Computed values

According to DFT (r2SCAN), a neutral calcium antisite on the selenium site (Ca_Se) (next to 6 La) in cubic CaLa3Se4 [Pm-3m, no. 221] (32-atom cell, from the pure elements) has a formation energy of 7.60 eV.